ordered Ge$_{0.5}$Si$_{0.5}$O$_{2}$ [P2$_{1}$/c] | SevenNet-0 (machine-learned potential) | E$_{f}$ -2.1 eV/atom
Nb$_{4}$CrN$_{5}$ [I4/mmm] | vdW-DF-cx (remark: not the ground state; doubtful: it includes the strain energy of another functional's geometry) | E$_{f}$ -1.3 eV/atom
HfSnS$_{4}$ [Imma] | DFT-PBE | E$_{f}$ -0.9 eV/atom
ordered Al$_{0.875}$Ga$_{0.125}$Te$_{0.375}$Se$_{0.375}$S$_{0.25}$ [Pm] | PET-OMAD-S+D3(BJ) (machine-learned potential) | E$_{f}$ -0.5 eV/atom